Relaxed structures from a DFT study of interstitial Na at the threading screw (c-type) dislocation in GaN (P63mc)

They can include metastable forms and reference structures, such as a clean host or a free molecule. Learned potentials proposed many of the starting structures, and made any amorphous part.

The defect in the dipole's cell (Ga336N336Na, net moment 1 μB), relaxed in r2SCAN:
673
Lattice="17.5781 -19.2567 2.5678 20.6375 19.2567 -2.5087 0 0 10.3674" pbc="T T T"
N 16.971 10.515 -1.359
N 15.387 13.272 -1.427
N 20.149 10.535 -1.254
N 23.314 10.565 -1.299
N 24.893 13.342 -1.289
N 18.568 13.279 -1.218
N 21.728 13.318 -1.17
N 20.127 16.071 -0.969
N 23.293 16.096 -0.997
Ga 13.749 8.682 -0.933
Ga 26.501 8.766 -0.859
Ga 15.348 11.428 -0.826
Ga 15.344 5.939 -0.667
Ga 24.91 5.998 -0.653
Ga 16.942 8.686 -0.696
Ga 23.324 8.731 -0.657
Ga 24.917 11.492 -0.723
Ga 20.138 8.703 -0.602
Ga 18.544 11.432 -0.637
Ga 21.731 11.465 -0.602
Ga 16.955 14.161 -0.617
Ga 18.542 5.954 -0.512
Ga 21.732 5.972 -0.506
Ga 20.132 14.199 -0.479
Ga 23.319 14.226 -0.513
Ga 16.956 3.208 -0.329
Ga 20.147 3.22 -0.276
Ga 23.327 3.241 -0.334
Ga 18.523 16.939 -0.28
N 4.239 3.238 -0.25
Ga 21.706 16.963 -0.239
Ga 12.197 0.464 0.021
Ga 15.388 0.468 -0.007
Ga 18.573 0.47 0.005
Ga 21.747 0.481 0.012
Ga 24.896 0.511 -0.016
N 7.487 3.225 0.058
N 9.259 0.391 0.235
Ga 2.624 2.288 0.233
N 32.854 3.273 0.153
Ga 17.013 -2.279 0.327
Ga 23.387 -2.266 0.371
Ga 5.82 2.285 0.353
Ga 34.466 2.266 0.422
Ga 13.828 -2.275 0.488
N 9.046 5.937 0.496
N 31.239 5.992 0.548
Ga 26.564 -2.252 0.586
Ga 31.258 2.264 0.725
N 10.614 8.681 0.681
Ga 24.979 -5.028 0.765
N 8.945 -3.13 0.784
N 10.735 3.205 0.804
N 29.593 3.243 0.766
N 29.656 8.751 0.776
N 7.427 -5.904 0.931
Ga 12.246 -5.006 0.922
Ga 10.634 -2.233 0.945
Ga 9.044 2.382 0.87
Ga 7.387 5.025 0.871
Ga 32.886 5.066 0.947
N 12.219 5.929 0.962
N 28.061 5.989 0.992
N 13.791 8.673 1.022
Ga 28.142 -5.043 1.15
N 31.401 -3.202 1.077
Ga 8.979 7.764 1.141
N 26.481 8.747 1.095
N 15.394 11.402 1.126
Ga 10.65 -7.743 1.166
N 24.897 11.504 1.232
N 5.811 -3.153 1.318
N 15.372 5.905 1.29
N 24.906 5.956 1.302
N 16.967 8.664 1.257
N 23.315 8.718 1.296
N 18.568 11.42 1.315
N 17.012 14.131 1.335
Ga 29.739 -7.812 1.42
Ga 9.062 -4.967 1.376
N 34.564 -3.23 1.449
Ga 29.709 -2.294 1.44
N 13.8 3.128 1.433
N 26.51 3.169 1.376
Ga 10.579 5.015 1.385
Ga 29.71 5.053 1.402
N 18.555 5.92 1.442
N 21.735 5.938 1.448
N 20.145 8.686 1.351
N 21.729 11.471 1.352
N 23.31 14.254 1.441
Ga 7.471 -7.746 1.518
Ga 12.16 7.77 1.524
N 20.147 14.219 1.475
Ga 31.33 -5.066 1.64
N 16.975 3.157 1.628
N 23.339 3.18 1.623
Ga 28.11 7.827 1.589
Ga 13.755 10.51 1.623
N 7.159 -0.364 1.665
N 28.21 0.338 1.676
N 20.158 3.172 1.68
Ga 26.521 10.58 1.735
N 18.557 16.969 1.679
N 21.718 17.001 1.716
Ga 5.873 -5.018 1.791
N 1.028 -0.41 1.843
N 4.161 -0.386 1.804
Ga 15.347 7.766 1.826
Ga 15.374 13.217 1.8
Ga 7.395 -2.245 1.892
N 32.982 -0.483 1.906
N 36.091 -0.423 1.884
N 15.415 0.392 1.948
N 24.967 0.41 1.946
Ga 28.156 2.287 1.879
Ga 13.75 5.018 1.861
Ga 26.532 5.054 1.851
Ga 24.932 7.812 1.868
Ga 16.955 10.501 1.873
Ga 23.337 10.557 1.931
Ga 24.929 13.325 1.94
N 29.448 -0.399 2.026
N 12.25 0.286 1.976
N 18.592 0.415 1.96
N 21.776 0.422 1.969
Ga 18.548 7.775 1.99
Ga 21.744 7.793 2.005
Ga 20.153 10.521 1.98
Ga 18.571 13.231 2.018
Ga 32.946 -2.403 2.089
Ga 12.229 2.216 2.052
Ga 16.952 5.032 2.092
Ga 23.343 5.055 2.096
Ga 21.742 13.292 2.06
Ga 4.247 -2.274 2.186
N 2.609 2.354 2.189
Ga 20.149 5.043 2.163
Ga 23.325 16.057 2.231
N 15.391 -16.026 2.324
N 18.601 -16.022 2.256
N 17.02 -2.335 2.281
N 20.211 -2.326 2.259
N 23.409 -2.328 2.331
Ga 8.803 0.346 2.311
Ga 15.383 2.284 2.315
Ga 24.95 2.311 2.29
N 5.796 2.382 2.303
Ga 20.142 16.025 2.256
N 13.839 -2.358 2.44
Ga 18.568 2.296 2.396
Ga 21.758 2.305 2.398
N 34.435 2.339 2.385
N 16.997 -13.285 2.523
N 20.205 -13.286 2.517
N 18.617 -5.067 2.488
N 21.81 -5.067 2.528
Ga 31.318 0.365 2.504
N 18.607 -10.546 2.617
N 17.016 -7.802 2.643
N 20.212 -7.807 2.619
N 15.423 -5.072 2.594
N 26.631 -2.369 2.564
Ga 2.6 0.464 2.586
Ga 5.713 0.477 2.585
Ga 37.665 0.451 2.649
N 13.805 -13.256 2.711
N 23.417 -13.298 2.69
N 21.81 -10.552 2.684
N 15.412 -10.531 2.712
N 23.408 -7.812 2.748
N 25 -5.07 2.721
Ga 17.009 -0.452 2.701
Ga 20.186 -0.446 2.701
Ga 23.369 -0.437 2.725
Ga 26.556 -0.449 2.718
Ga 34.526 0.44 2.66
Ga 17.009 -16.973 2.806
N 13.817 -7.801 2.817
Ga 13.847 -0.456 2.756
N 8.959 2.271 2.827
N 31.228 2.273 2.777
N 7.415 5.056 2.824
N 25.008 -10.571 2.908
N 12.234 -5.08 2.874
N 10.68 -2.416 2.905
N 32.838 5.064 2.893
N 12.205 -10.515 2.95
N 26.588 -7.839 3.016
Ga 18.619 -3.198 2.98
Ga 21.802 -3.193 3.008
Ga 4.194 3.212 2.978
Ga 18.602 -14.221 3.071
Ga 21.785 -14.224 3.15
N 10.611 -7.754 3.123
N 28.169 -5.149 3.104
Ga 15.447 -3.203 3.074
Ga 10.716 -0.53 3.11
N 9.026 7.756 3.099
Ga 15.417 -14.222 3.16
Ga 20.198 -11.467 3.246
Ga 17.031 -5.951 3.214
Ga 20.208 -5.952 3.183
Ga 24.987 -3.184 3.168
Ga 17.016 -11.465 3.257
Ga 18.614 -8.709 3.266
Ga 21.793 -8.713 3.322
Ga 23.383 -5.954 3.301
N 9.01 -4.979 3.336
Ga 7.371 3.177 3.271
Ga 32.824 3.165 3.305
N 10.623 4.964 3.346
Ga 23.376 -11.478 3.4
Ga 13.836 -11.439 3.429
Ga 15.436 -8.701 3.364
N 29.78 -7.838 3.375
Ga 13.856 -5.96 3.4
Ga 12.304 -3.23 3.374
N 29.862 -2.67 3.358
N 29.649 5.011 3.359
Ga 24.962 -8.735 3.528
N 7.432 -7.74 3.475
N 12.202 7.739 3.482
N 28.072 7.804 3.541
Ga 12.241 -8.683 3.599
Ga 26.529 -5.999 3.586
N 31.413 -5.151 3.587
N 13.789 10.509 3.58
Ga 10.651 -11.44 3.731
Ga 10.656 -5.917 3.744
N 5.844 -4.971 3.748
Ga 28.129 -3.331 3.655
Ga 8.975 5.917 3.721
N 26.489 10.574 3.688
Ga 28.143 -8.739 3.85
N 28.003 2.24 3.843
N 13.796 4.978 3.818
N 26.473 5.036 3.804
Ga 31.282 5.959 3.775
N 15.378 7.751 3.782
N 24.901 7.801 3.821
N 16.969 10.517 3.826
N 15.381 13.276 3.755
Ga 9.063 -8.674 3.93
N 7.428 -2.164 3.851
Ga 29.575 -0.903 3.944
N 18.557 7.768 3.943
Ga 10.569 8.684 3.91
N 20.148 10.536 3.933
N 23.318 10.559 3.884
N 24.896 13.334 3.895
Ga 29.74 -6.009 3.995
Ga 9.079 -3.154 3.989
N 33.057 -2.508 4.006
N 12.24 2.175 3.996
Ga 10.562 3.132 3.997
Ga 29.698 3.161 3.982
N 16.97 5.004 4.046
N 23.314 5.035 4.049
N 21.732 7.786 3.957
Ga 29.699 8.737 4.002
N 18.557 13.287 3.972
N 21.728 13.315 4.014
N 4.254 -2.228 4.141
N 20.146 5.021 4.116
Ga 7.477 -5.917 4.159
N 24.891 2.278 4.241
Ga 12.152 5.921 4.19
Ga 28.111 5.973 4.201
N 20.123 16.069 4.211
N 23.292 16.094 4.187
Ga 31.364 -3.36 4.331
N 15.385 2.244 4.268
N 18.564 2.262 4.35
Ga 13.749 8.682 4.251
Ga 26.519 8.737 4.32
N 31.346 -0.236 4.355
N 21.737 2.272 4.351
Ga 15.345 11.431 4.357
Ga 5.895 -3.168 4.543
N 2.644 0.504 4.538
N 5.845 0.538 4.517
Ga 15.345 5.939 4.517
Ga 24.929 5.984 4.529
Ga 16.942 8.687 4.488
Ga 23.332 8.724 4.526
Ga 18.541 11.437 4.55
Ga 24.923 11.482 4.46
N 34.532 0.481 4.602
N 37.684 0.493 4.605
Ga 26.526 3.246 4.596
Ga 20.139 8.704 4.583
Ga 21.733 11.462 4.583
Ga 16.937 14.171 4.584
Ga 34.591 -3.359 4.711
N 13.778 -0.505 4.711
N 16.981 -0.489 4.655
N 20.163 -0.483 4.655
N 23.318 -0.482 4.678
N 26.395 -0.496 4.68
Ga 13.744 3.194 4.656
Ga 18.544 5.954 4.671
Ga 21.738 5.97 4.678
Ga 20.13 14.198 4.705
Ga 23.32 14.222 4.671
N 16.993 -16.914 4.766
Ga 33.099 -0.761 4.835
Ga 23.336 3.238 4.848
N 18.603 -3.224 4.935
Ga 7.503 -0.399 4.903
Ga 28.015 0.493 4.872
N 4.238 3.24 4.935
Ga 16.957 3.208 4.854
Ga 20.15 3.22 4.907
Ga 18.519 16.925 4.908
Ga 21.703 16.96 4.947
N 18.596 -14.174 5.026
N 15.395 -3.225 5.03
N 21.806 -3.226 4.965
Ga 4.256 -0.446 5.038
N 15.398 -14.182 5.116
N 21.793 -14.168 5.103
N 20.212 -5.964 5.137
N 25.011 -3.23 5.129
Ga 1.062 -0.463 5.072
Ga 36.115 -0.491 5.109
N 10.462 -0.401 5.09
N 17.002 -11.44 5.211
N 20.203 -11.439 5.199
N 18.608 -8.701 5.219
N 17.007 -5.96 5.167
Ga 12.197 0.463 5.205
Ga 15.387 0.467 5.177
Ga 18.573 0.469 5.189
Ga 21.744 0.481 5.197
Ga 24.887 0.51 5.17
N 7.488 3.227 5.242
N 15.405 -8.694 5.317
N 21.811 -8.709 5.276
N 23.415 -5.972 5.257
N 12.167 -3.196 5.337
N 32.778 3.31 5.296
N 23.404 -11.456 5.354
N 13.801 -11.433 5.381
N 13.797 -5.951 5.356
N 9.259 0.391 5.419
Ga 2.621 2.289 5.416
Ga 18.591 -16.05 5.485
N 25.008 -8.732 5.485
N 26.606 -5.983 5.545
Ga 17.011 -2.28 5.511
Ga 20.199 -2.278 5.488
Ga 5.819 2.287 5.537
Ga 15.401 -16.063 5.561
N 12.199 -8.686 5.556
N 28.221 -3.215 5.626
Ga 23.383 -2.267 5.556
Ga 34.4 2.281 5.604
Ga 20.188 -13.296 5.746
N 10.606 -11.45 5.688
N 10.59 -5.92 5.703
Ga 18.615 -5.03 5.718
Ga 13.827 -2.277 5.672
N 9.048 5.942 5.68
N 31.216 6.013 5.735
Ga 17.007 -13.3 5.753
Ga 18.606 -10.541 5.848
N 28.192 -8.746 5.808
Ga 20.205 -7.787 5.849
Ga 15.429 -5.029 5.825
Ga 21.799 -5.031 5.758
Ga 26.555 -2.247 5.768
Ga 13.829 -13.294 5.924
Ga 23.371 -13.307 5.917
Ga 15.425 -10.535 5.939
Ga 21.79 -10.546 5.914
N 9.02 -8.683 5.885
Ga 17.022 -7.782 5.873
N 29.505 3.329 5.937
N 10.617 8.693 5.866
Ga 13.835 -7.777 6.047
Ga 23.388 -7.793 5.977
N 29.782 -5.982 5.955
Ga 24.976 -5.028 5.951
N 8.945 -3.135 5.968
N 10.735 3.208 5.987
N 29.646 8.763 5.958
Ga 24.974 -10.565 6.138
N 7.429 -5.913 6.115
Ga 12.244 -5.01 6.106
Ga 10.633 -2.235 6.129
Ga 31.076 0.315 6.108
Ga 9.045 2.384 6.054
Ga 7.388 5.028 6.054
Ga 32.895 5.125 6.1
N 12.219 5.935 6.146
Ga 12.237 -10.528 6.176
Ga 26.561 -7.803 6.249
N 28.016 6.03 6.152
N 13.791 8.684 6.206
Ga 10.649 -7.754 6.349
Ga 28.139 -5.035 6.343
N 31.345 -3.2 6.27
Ga 31.239 2.687 6.349
Ga 8.983 7.771 6.325
N 26.465 8.763 6.273
N 15.389 11.43 6.31
N 16.963 8.675 6.441
N 24.89 11.511 6.414
N 5.811 -3.157 6.501
N 15.371 5.91 6.473
N 24.893 5.966 6.483
N 20.138 8.697 6.535
N 23.308 8.725 6.479
N 18.554 11.449 6.501
N 21.723 11.478 6.535
N 16.977 14.207 6.532
Ga 29.735 -7.812 6.604
Ga 9.062 -4.972 6.559
N 13.8 3.131 6.617
N 26.487 3.19 6.552
Ga 10.579 5.018 6.569
Ga 29.653 5.139 6.6
N 18.552 5.925 6.625
N 21.729 5.944 6.631
N 23.304 14.257 6.624
Ga 7.475 -7.757 6.701
N 34.529 -3.215 6.665
Ga 29.688 -2.293 6.695
Ga 12.161 7.777 6.707
N 20.138 14.231 6.658
Ga 31.322 -5.067 6.819
N 32.879 -0.464 6.79
N 7.159 -0.366 6.848
N 28.222 0.385 6.834
N 16.974 3.159 6.811
N 23.334 3.184 6.805
Ga 28.091 7.854 6.77
Ga 13.755 10.524 6.807
N 20.157 3.175 6.863
Ga 26.513 10.591 6.918
N 18.553 16.99 6.857
N 21.71 17.002 6.9
Ga 5.874 -5.023 6.974
N 1.023 -0.411 7.028
N 4.16 -0.388 6.988
Ga 13.75 5.021 7.044
Ga 26.516 5.072 7.038
Ga 15.346 7.772 7.01
Ga 15.363 13.248 6.99
Ga 7.394 -2.247 7.076
N 36.093 -0.436 7.066
N 29.518 -0.284 7.103
N 15.416 0.393 7.132
N 18.594 0.416 7.144
N 24.983 0.418 7.133
Ga 28.127 2.334 7.085
Ga 24.924 7.82 7.051
Ga 16.949 10.515 7.056
Ga 23.331 10.563 7.115
Ga 24.924 13.329 7.124
N 12.251 0.288 7.16
N 21.781 0.424 7.154
Ga 12.229 2.217 7.235
Ga 18.544 7.782 7.173
Ga 21.738 7.8 7.188
Ga 20.142 10.536 7.162
Ga 18.546 13.271 7.199
Ga 21.733 13.299 7.243
Ga 32.888 -2.318 7.253
Ga 16.95 5.035 7.275
Ga 20.146 5.046 7.346
Ga 23.336 5.059 7.279
N 18.593 -16.023 7.442
Ga 4.246 -2.277 7.37
N 20.215 -2.325 7.443
N 2.605 2.353 7.373
Ga 20.127 16.035 7.443
Ga 23.319 16.06 7.414
N 15.363 -16.03 7.524
N 17.022 -2.334 7.465
N 23.419 -2.324 7.515
Ga 8.802 0.345 7.494
Ga 15.382 2.286 7.498
Ga 24.944 2.319 7.475
N 5.795 2.381 7.486
N 13.84 -2.356 7.623
Ga 18.567 2.297 7.579
Ga 21.756 2.307 7.581
N 34.374 2.34 7.577
N 16.995 -13.285 7.708
N 20.205 -13.285 7.701
N 18.62 -5.065 7.672
N 21.816 -5.064 7.712
N 26.653 -2.339 7.747
N 18.608 -10.545 7.801
N 17.018 -7.8 7.825
N 20.215 -7.805 7.803
N 15.424 -5.071 7.778
Ga 34.522 0.394 7.782
Ga 2.598 0.462 7.77
Ga 5.713 0.476 7.768
Ga 37.664 0.451 7.843
N 23.419 -13.294 7.875
N 13.81 -13.239 7.878
N 15.414 -10.527 7.891
N 21.813 -10.549 7.869
N 23.414 -7.805 7.932
N 25.014 -5.055 7.906
Ga 13.847 -0.455 7.939
Ga 17.01 -0.451 7.885
Ga 20.189 -0.445 7.885
Ga 23.379 -0.433 7.908
Ga 26.578 -0.433 7.92
Ga 16.995 -16.974 7.989
N 13.817 -7.798 8
N 8.959 2.271 8.011
N 7.416 5.056 8.008
N 25.014 -10.558 8.093
N 12.202 -10.51 8.133
N 12.234 -5.078 8.058
N 10.679 -2.415 8.088
N 32.883 5.239 8.054
N 26.604 -7.804 8.204
Ga 18.622 -3.196 8.163
Ga 21.809 -3.19 8.192
N 31.167 2.856 8.2
Ga 4.192 3.211 8.161
Ga 15.412 -14.218 8.342
Ga 18.601 -14.22 8.254
Ga 21.787 -14.221 8.333
N 10.609 -7.751 8.306
N 28.211 -5.05 8.302
Ga 15.448 -3.201 8.257
Ga 10.716 -0.528 8.292
N 9.027 7.757 8.282
Ga 17.016 -11.463 8.44
Ga 20.199 -11.466 8.43
Ga 18.616 -8.707 8.449
Ga 17.034 -5.949 8.396
Ga 20.213 -5.95 8.366
Ga 25.009 -3.171 8.352
Na 32.16 0.962 8.37
Ga 15.438 -8.696 8.545
Ga 21.798 -8.709 8.505
Ga 23.394 -5.946 8.484
N 9.008 -4.978 8.52
Ga 7.37 3.177 8.454
N 10.624 4.965 8.53
N 29.574 5.184 8.549
Ga 23.381 -11.472 8.584
Ga 13.84 -11.423 8.608
N 29.785 -7.809 8.561
Ga 13.857 -5.957 8.583
Ga 12.304 -3.228 8.557
N 29.937 -2.386 8.648
Ga 32.907 3.432 8.598
Ga 24.975 -8.717 8.711
N 7.427 -7.735 8.657
N 12.203 7.74 8.665
N 28.045 7.864 8.725
Ga 12.241 -8.676 8.782
Ga 26.565 -5.952 8.766
N 31.413 -5.082 8.77
N 13.792 10.509 8.762
Ga 10.645 -11.418 8.918
Ga 10.655 -5.914 8.927
N 5.84 -4.969 8.932
Ga 28.212 -3.206 8.865
Ga 8.975 5.917 8.905
N 26.479 10.596 8.872
Ga 28.15 -8.723 9.034
N 7.426 -2.164 9.034
N 27.973 2.315 9.021
N 13.796 4.978 9.001
N 26.452 5.069 8.993
Ga 31.268 6.02 8.957
N 15.378 7.75 8.965
N 24.892 7.816 9.005
Ga 9.059 -8.665 9.114
N 18.556 7.767 9.126
N 21.729 7.788 9.14
Ga 10.57 8.685 9.093
Ga 29.752 -5.974 9.182
Ga 9.078 -3.152 9.172
N 32.993 -2.239 9.218
Ga 29.885 -0.487 9.164
N 12.24 2.176 9.179
Ga 10.561 3.133 9.18
Ga 29.595 3.354 9.196
N 16.969 5.004 9.229
N 23.305 5.038 9.232
Ga 29.691 8.763 9.187
Ga 7.475 -5.912 9.343
N 4.25 -2.228 9.325
N 20.142 5.021 9.299
N 24.879 2.285 9.427
Ga 12.152 5.921 9.374
Ga 28.064 6.051 9.407
Ga 31.394 -3.285 9.512
N 15.385 2.245 9.452
N 18.563 2.262 9.533
N 21.733 2.273 9.535
Ga 5.892 -3.167 9.727
N 2.638 0.503 9.722
N 5.843 0.537 9.7
N 16.981 -0.488 9.839
N 20.165 -0.482 9.839
N 34.466 0.473 9.77
N 37.667 0.493 9.793
Ga 13.743 3.195 9.839
Ga 26.5 3.27 9.784
N 16.982 -16.916 9.947
Ga 34.524 -3.239 9.867
N 13.778 -0.503 9.895
N 23.324 -0.48 9.859
N 26.418 -0.485 9.874
N 18.605 -3.221 10.118
N 21.808 -3.224 10.148
Ga 7.502 -0.399 10.087
Ga 28.048 0.503 10.058
N 18.597 -14.175 10.208
N 15.396 -3.222 10.213
Ga 4.252 -0.447 10.221
N 31.277 0.432 10.245
N 15.397 -14.175 10.299
N 21.793 -14.169 10.286
N 17.011 -5.953 10.35
N 20.214 -5.963 10.32
N 25.017 -3.226 10.312
Ga 1.051 -0.463 10.256
Ga 32.903 -0.536 10.341
Ga 36.074 -0.479 10.292
N 10.462 -0.399 10.273
N 17.005 -11.437 10.395
N 20.205 -11.439 10.383
N 18.611 -8.699 10.402
N 23.418 -5.97 10.44
N 23.405 -11.456 10.537
N 15.414 -8.675 10.498
N 21.813 -8.708 10.459
N 13.799 -5.943 10.539
N 12.168 -3.192 10.52
N 13.823 -11.378 10.562
Ga 15.387 -16.065 10.732
Ga 18.587 -16.05 10.667
N 12.202 -8.667 10.738
N 25.01 -8.73 10.666
N 26.611 -5.98 10.722
Ga 20.201 -2.277 10.671
N 28.236 -3.212 10.807
Ga 17.012 -13.299 10.936
Ga 20.189 -13.297 10.93
N 10.604 -11.398 10.873
N 10.591 -5.911 10.886
Ga 18.618 -5.026 10.902
Ga 21.801 -5.03 10.941
Ga 18.61 -10.54 11.031
N 28.196 -8.743 10.991
Ga 20.207 -7.785 11.033
Ga 15.432 -5.025 11.009
Ga 23.371 -13.307 11.101
Ga 13.876 -13.215 11.125
Ga 15.444 -10.507 11.126
Ga 21.791 -10.546 11.098
N 9.016 -8.662 11.069
Ga 17.029 -7.772 11.058
N 29.794 -5.978 11.138
Ga 13.839 -7.767 11.231
Ga 23.389 -7.792 11.16
Ga 24.974 -10.565 11.32
Ga 12.243 -10.503 11.362
Ga 26.562 -7.804 11.429
